Calculations on Cu<sub>3</sub>V in Pm-3m, cubic with r2SCAN meta-GGA (remark: without LO-TO splitting) yield a top optical phonon of 262 cm-1.
Calculations on AlGeTe in R-3m, rhombohedral with PET-OMat-S+D3(BJ) (machine-learned potential) yield an elastic constant C44 of 10.21 GPa and a Poisson's ratio (Hill average) of 0.240.
Calculations on BeO in F-43m (+3% biaxial strain in the (001) plane) with DD-r²SCANH yield a computed band gap of 10.09 eV. When unstrained BeO (P63mc) is measured, the band gap is 10.6 eV.
Calculations on W2GeSi3 in P4mm with r2SCAN meta-GGA yield a volume of 13.8 Å³/atom.
Calculations on Ga<sub>2</sub>Na<sub>2</sub>OSe<sub>3</sub> in C2, monoclinic (+1% uniaxial strain along [010], other dimensions held) with r2SCAN meta-GGA yield a static permittivity of 10.5.
Calculations on ZnHg<sub>3</sub>S<sub>2</sub>Se<sub>2</sub> in Cmm2, orthorhombic with DFT-LDA yield a volume of 24.7 Å³/atom.
Calculations on MoNb<sub>2</sub>Hf in P4/mmm, tetragonal (+4.5% shear strain between [001] and [100]) with PET-OMAD-S (machine-learned potential) (remark: without LO-TO splitting) yield a top optical phonon of 214 cm-1.
Calculations on HfNbV4 in F-43m with HSE12s yield a volume of 15.3 Å³/atom.
With r2SCAN meta-GGA, we obtain for Zn<sub>3</sub>La in P6<sub>3</sub>/mmc, hexagonal a density of 6.574 g/cm³, a mean distance to the nearest neighbour of 2.781 Å, a lattice constant a of 6.753 Å, a lattice constant c of 4.286 Å and a mean distance from the Zn site to its 6 nearest neighbours of 2.669 Å.
With HSE06 hybrid DFT, we obtain for Co<sub>2</sub>CaGe<sub>2</sub> in I4/mmm, tetragonal a volume of 15.9 Å³/atom.
With AM05, we obtain for TaCoSi in F-43m a lowest optical phonon at the zone centre (negative if imaginary) of 270.6 cm⁻¹.
Calculations on AuPS<sub>2</sub> in Cm, monoclinic (+1.6% uniaxial strain along [001]) with PET-OMAD-S+D3(BJ) (machine-learned potential) yield a volume of 19.6 Å³/atom.
Calculations on CrV<sub>3</sub>Zr<sub>4</sub>Ge<sub>4</sub> in C2/m, monoclinic with DFT (PBEsol) yield a transverse speed of sound in a polycrystal of 3.389 km/s and an elastic Debye temperature of 443.7 K.
With DFT (PBEsol), we obtain for NbLuO<sub>4</sub> in Cmc2<sub>1</sub>, orthorhombic (remark: without LO-TO splitting) a top optical phonon of 886 cm-1.
With r2SCAN meta-GGA, we obtain for Ga<sub>5</sub>InB<sub>2</sub>Sb<sub>8</sub> in R3m, rhombohedral a density of 5.635 g/cm³, a mean distance to the nearest neighbour of 2.529 Å, a lattice constant a of 4.223 Å, a lattice constant c of 83.52 Å and a mean distance from the Sb site to its first shell of neighbours of 2.595 Å.
Calculations on Nb<sub>5</sub>TaC<sub>3</sub> in R3, rhombohedral with r2SCAN meta-GGA yield a volume of 14.1 Å³/atom.